Calculated properties

According to PET-OMAD-S+D3(BJ) (machine-learned potential), the (11-20) surface of SrAgP (P63/mmc) (4.4 Å film) has an E_surf of 1.31 J/m².